When a V_O–Cl pair near the SiO₂/GaN heterointerface on the polar faces (0.7 Å into the amorphous SiO2 from interface 1, the Ga face, (0001), of GaN against SiO2) is calculated with DFT-HSE06 (remark: one site in one model; a metastable level; includes a wider rearrangement of the stack; this method missed its lab check), the defect transition level (0/-1) above E_V of GaN is 2.52 eV.
We ran HISS on C on Ga's site near the interface of Al2O3 on GaN(0001) (3.3 Å into the GaN from interface 1, the Ga face, (0001), of GaN against Al2O3) (remark: one site in one model; a metastable level in HSE06; includes a wider rearrangement of the stack; involves a charge at which the stack's own anions bond to each other; an unsure charge correction; the same calculation in HSE06 missed its lab check) and found that its defect transition level (+3/+2) above E_V of GaN is 3.01 eV.
When a near-interface H interstitial at HfO₂ on GaN(0001) (1.3 Å into the amorphous HfO2 from interface 1, the Ga face, (0001), of GaN against HfO2, bonded to 1 O at charge +1, bonded to 2 Hf at charge -1) is calculated with TASK (remark: one site in one model; one charge is only metastable; the H stays a proton, with its electrons on the stack's own atoms; the same calculation in HSE06 missed its lab check), the defect transition level (+1/0) above E_V of GaN is 4.04 eV.
When an N vacancy with added 2 H near the interface of Si3N4 on the polar faces of GaN (6.0 Å into the GaN from interface 2, the N face, (000-1), of GaN against Si3N4) is calculated with TASK (remark: one site in one model; the same calculation in HSE06 missed its lab check), the defect transition level (+1/-1) above E_V of GaN is 2.81 eV.
When an Al vacancy near the heterointerface of Al₀.₂₅Ga₀.₇₅N grown pseudomorphically on GaN(0001) (1.6 Å into the Al0.25Ga0.75N from interface 1, the Ga face, (0001), of GaN against Al0.25Ga0.75N, at a site bonded to 4 N) is calculated with TASK (remark: one site in one model; a metastable level in HSE06; a broken-symmetry spin state; the same calculation in HSE06 missed its lab check), the defect transition level (+1/0) above E_V of GaN is 0.06 eV.
When interstitial H near the interface of pseudomorphic Al0.5Ga0.5N on GaN(0001) (2.7 Å into the GaN from interface 1, the Ga face, (0001), of GaN against Al0.5Ga0.5N, bonded to 1 N at charge +1, bonded to 3 Ga at charge -1) is calculated with DFT-r2SCAN (remark: one site in one model; a metastable level in HSE06; its depth differs with its charge; the same calculation in HSE06 missed its lab check), the defect transition level (0/-1) above E_V of GaN is 1.47 eV.
When interstitial H near the interface of Al2SiO5 on GaN(0001) (2.5 Å into the amorphous Al2SiO5 from interface 1, the Ga face, (0001), of GaN against Al2SiO5, bonded to 1 O at charge +1, bonded to 1 Al + 1 Si at charge -1) is calculated with DFT-r2SCAN (remark: one site in one model; one charge is only metastable; the same calculation in HSE06 missed its lab check), the defect transition level (+1/0) above E_V of GaN is 4.49 eV.